DFT results

r2SCAN ΔSCF on r2SCAN+rVV10 geometries gives a Si atom (in C6H18ClGaSbSi2; bonded to 3 C and Sb; one of 2 alike) of the adsorbed product of the step O-GaCl2* + Sb(SiMe3)3 → O-GaCl(Sb(SiMe3)2)* + SiMe3Cl (earlier: GaCl3 monomer binds at O-H and loses Cl as HCl) on α-cristobalite SiO2(101) surface with 4.9 single silanol groups per nm² (coverage 0.61 per nm²) (remark: its lab check passed, but had no case like this; the product may have lower forms) an initial-state term of ΔEB(Si 2p3/2) relative to the substrate line of -2.05 eV.